Simulation summary

- MgScPd4Ga2 in P4/mmm, Cu substituting for Pd, 1 in 16: r²SCAN unit-cell parameter a 4.447 Å, c-axis lattice parameter 6.211 Å, avg. dopant–NN distance (14 neighbors) 2.882 Å, volume change per atom -0.457 %
- K2IrF6 in P-3m1: r²SCAN unit-cell parameter a 5.768 Å, c-axis lattice parameter 4.583 Å; vs measured: a = 5.8, c = 4.63 Å (hexagonal, X-ray powder diffraction)